1. Ca3NpHf2N6 (C2/m): DFT (r2SCAN) 2p-projected electron count per N site in the occupied bands 4.3, centroid of the occupied N 2p PDOS (EF = 0) -3.40 eV